1. reaction of the HF2⁻ anion with Ge(SiH3)F2–SiH3 (model compound for SiGe) that cleaves the Ge–Si linkage in water, 3 added explicit waters, c(etchant) = 1 mol/L, along the associative path: PBE0-D3(BJ)/SMD//B3LYP-D4 (remark: this method missed its lab check; in ωB97M-V/SMD it lies below a neighboring minimum, so is no barrier from that side) TS5 Gibbs energy minus the sum of the isolated reactant Gibbs energies (2 H transfers, T = 25 °C) 127.6 kJ mol⁻¹
2. Si-N bond breaking by H2O (aqueous, Si3N4 cluster model Si(NH2)2F-NHSiH3), 3 additional explicit water molecules, pure water, associative mechanism: PBE0-D3(BJ)/SMD//B3LYP-D4 (remark: this method missed its lab check; the vibrations don't confirm a saddle) G_rel of the 5th TS (Si-N bond scission, T = 25 °C, referenced to separated reactants) 21.3 kJ mol⁻¹
3. NH2O⁻-mediated Si–N bond breaking in the Si(NH2)2F-NHSiH3 cluster model of silicon nitride in water, 3 added explicit waters, c(etchant) = 1 mol/L, along the associative path: r2SCAN-D4/SMD//B3LYP-D4 (remark: this method missed its lab check; in ωB97M-V/SMD it lies below a neighboring minimum, so is no barrier from that side; the vibrations don't confirm a saddle) G_rel of the 5th TS (Si-N bond scission, T = 25 °C, referenced to separated reactants) 27.9 kJ mol⁻¹
4. the aqueous cleavage of the Si-N bond of Si(SiH3)(NH2)2-NHSiH3 (a cluster model of silicon-rich nitride) by HF, 3 further explicit waters, etchant at 1 mol/L, associative path: PBE0-D3(BJ)/SMD//B3LYP-D4 (remark: this method missed its lab check) G(TS5) − G(separated reactants) for H transfer at 25 °C -9.1 kJ mol⁻¹, G(fifth intermediate, adduct) − G(separated reactants) at 25 °C -11.1 kJ mol⁻¹, product-complex free energy at 25 °C, referenced to the free reactants -67.7 kJ mol⁻¹
5. acid-hydrolytic rupture of the Si–N linkage of Si(NH2)3-NHSiH3 (a molecular model of silicon nitride) by H3O⁺ in aqueous media, 3 added explicit waters, c(etchant) = 1 mol/L, along the associative path: PBE0-D3(BJ)/SMD//B3LYP-D4 (remark: this method missed its lab check; in ωB97M-V/SMD it lies below a neighboring minimum, so is no barrier from that side) G(TS5) − G(separated reactants) for H transfer at 25 °C -61.7 kJ mol⁻¹
6. HF-induced splitting of Si(CH3)(NH2)2-NHSiH3 (SiCN model cluster) at its Si–N bond under aqueous conditions, 3 added explicit waters, c(etchant) = 1 mol/L, along the associative path: LC-ωPBE-D3(BJ)/SMD//B3LYP-D4 (remark: this method missed its lab check; in ωB97M-V/SMD it lies below a neighboring minimum, so is no barrier from that side) G(TS5) − G(separated reactants) for H transfer at 25 °C -9.8 kJ mol⁻¹
7. H3O⁺-assisted cleavage of the Si–O bond by HF in water for the Si(OSiH3)2(OH)-OH cluster model of SiO2, associative reaction path, 1 M etchant as a preformed complex, 3 added explicit waters: PBE0-D3(BJ)/SMD//B3LYP-D4 (remark: this method missed its lab check) G_rel of the 5th TS (Si-O bond scission, T = 25 °C, referenced to separated reactants) 38.4 kJ mol⁻¹, product-complex free energy at 25 °C, referenced to the free reactants -0.1 kJ mol⁻¹
8. attack of HF(aq) that breaks the Si–N bond of Si(NH2)2F-NHSiH3 (a cluster representing silicon nitride), 4 added explicit waters, c(etchant) = 1 mol/L, along the associative path: PBE0-D3(BJ)/SMD//B3LYP-D4 (remark: this method missed its lab check; a structure keeps a stray imaginary mode; the vibrations don't confirm a saddle) G(TS5) − G(separated reactants) for H transfer at 25 °C -24.0 kJ mol⁻¹